titanium monoselenide (TiSe) [#62], -3.6% (001) biaxial strain | PBEsol+DMFT | largest screened d-shell local moment in the paramagnetic phase 0.187 Bohr magnetons | maximum short-time (τ = 0) d-shell moment 1.629 Bohr magnetons | mass enhancement factor 1.280
Co7Ir5 [#156] | PBEsol+DMFT (remark: not the ground state) | largest screened d-shell local moment in the paramagnetic phase 0.888 Bohr magnetons | maximum short-time (τ = 0) d-shell moment 1.655 Bohr magnetons | mass enhancement factor 2.018
Al12Fe [#204] | PBEsol+DMFT | largest screened d-shell local moment in the paramagnetic phase 0.161 Bohr magnetons | maximum short-time (τ = 0) d-shell moment 1.734 Bohr magnetons | mass enhancement factor 1.100
Mn2Gd2O7 [#12], uniaxial strain ε = -2.4% along [100] | PBEsol+DMFT | largest screened d-shell local moment in the paramagnetic phase 2.813 Bohr magnetons | maximum short-time (τ = 0) d-shell moment 3.100 Bohr magnetons
Co2Fe3Rh2Ir [#69] | PBEsol+DMFT | largest screened d-shell local moment in the paramagnetic phase 2.107 Bohr magnetons | maximum short-time (τ = 0) d-shell moment 2.546 Bohr magnetons
Mn3NbZn8 [P3m1], at 15 GPa | PBEsol+DMFT | largest screened d-shell local moment in the paramagnetic phase 3.304 Bohr magnetons | maximum short-time (τ = 0) d-shell moment 3.471 Bohr magnetons
BaTaRhO6 [P312] | PBEsol+DMFT | largest screened d-shell local moment in the paramagnetic phase 1.363 Bohr magnetons | maximum short-time (τ = 0) d-shell moment 1.859 Bohr magnetons
AlCo4Ni3 [#123], cell parameters taken from Ti3Co4Al | PBEsol+DMFT | largest screened d-shell local moment in the paramagnetic phase 1.451 Bohr magnetons | maximum short-time (τ = 0) d-shell moment 1.795 Bohr magnetons | mass enhancement factor 5.048
BiCo2MgO6 [#146], -2% (0001) biaxial strain | PBEsol+DMFT | largest screened d-shell local moment in the paramagnetic phase 0.469 Bohr magnetons | maximum short-time (τ = 0) d-shell moment 1.357 Bohr magnetons | mass enhancement factor 1.413
Ru4IrCoSi2 [P-4m2], on the lattice of Fe4IrCoSi2 | PBEsol+DMFT | largest screened d-shell local moment in the paramagnetic phase 0.821 Bohr magnetons | maximum short-time (τ = 0) d-shell moment 1.548 Bohr magnetons | mass enhancement factor 1.744
NiCo2Fe [#123] | PBEsol+DMFT | largest screened d-shell local moment in the paramagnetic phase 2.079 Bohr magnetons | maximum short-time (τ = 0) d-shell moment 2.494 Bohr magnetons
Au5Mn [#59], +1.2% (100) biaxial strain | PBEsol+DMFT | largest screened d-shell local moment in the paramagnetic phase 3.910 Bohr magnetons | maximum short-time (τ = 0) d-shell moment 3.990 Bohr magnetons
A15 Mo3Ge [Pm-3n] | PBEsol+DMFT | largest screened d-shell local moment in the paramagnetic phase 0.064 Bohr magnetons | maximum short-time (τ = 0) d-shell moment 1.743 Bohr magnetons | mass enhancement factor 1.098
Au2Nb [#191] | PBEsol+DMFT | largest screened d-shell local moment in the paramagnetic phase 0.090 Bohr magnetons | maximum short-time (τ = 0) d-shell moment 1.771 Bohr magnetons | mass enhancement factor 1.118
Co4Mn3Si [#123] | PBEsol+DMFT | largest screened d-shell local moment in the paramagnetic phase 3.473 Bohr magnetons | maximum short-time (τ = 0) d-shell moment 3.648 Bohr magnetons
Cr2NiAu [P4/mmm], +2.4% uniaxial strain along [110] | PBEsol+DMFT | largest screened d-shell local moment in the paramagnetic phase 3.577 Bohr magnetons | maximum short-time (τ = 0) d-shell moment 3.809 Bohr magnetons
Co4Y2Si3P [#99], uniaxial strain ε = +2% along [110] | PBEsol+DMFT | largest screened d-shell local moment in the paramagnetic phase 0.319 Bohr magnetons | maximum short-time (τ = 0) d-shell moment 1.389 Bohr magnetons | mass enhancement factor 1.481
AlSnIr2Fe2Ti2 [#115], -3% uniaxial deformation along [110], cell otherwise fixed | PBEsol+DMFT | largest screened d-shell local moment in the paramagnetic phase 0.655 Bohr magnetons | maximum short-time (τ = 0) d-shell moment 1.765 Bohr magnetons | mass enhancement factor 1.988
MoAg2LiO3F3 [#146], cell parameters taken from Na2LiMoO3F3 | PBEsol+DMFT | largest screened d-shell local moment in the paramagnetic phase 0.047 Bohr magnetons | maximum short-time (τ = 0) d-shell moment 1.546 Bohr magnetons
B2 RuV [#221], at 4 GPa | PBEsol+DMFT | largest screened d-shell local moment in the paramagnetic phase 0.423 Bohr magnetons | maximum short-time (τ = 0) d-shell moment 1.878 Bohr magnetons | mass enhancement factor 1.360
marcasite-type cobalt pernitride | PBEsol+DMFT | largest screened d-shell local moment in the paramagnetic phase 0.268 Bohr magnetons | maximum short-time (τ = 0) d-shell moment 1.390 Bohr magnetons | mass enhancement factor 1.470
HfCrPt6 [P4/mmm] | PBEsol+DMFT | largest screened d-shell local moment in the paramagnetic phase 3.756 Bohr magnetons | maximum short-time (τ = 0) d-shell moment 3.945 Bohr magnetons
NbHf3C2N2 [#166] | PBEsol+DMFT | largest screened d-shell local moment in the paramagnetic phase 0.062 Bohr magnetons | maximum short-time (τ = 0) d-shell moment 1.657 Bohr magnetons | mass enhancement factor 1.021
Nb2Si3C5 [#119] | PBEsol+DMFT | largest screened d-shell local moment in the paramagnetic phase 0.077 Bohr magnetons | maximum short-time (τ = 0) d-shell moment 1.619 Bohr magnetons | mass enhancement factor 1.062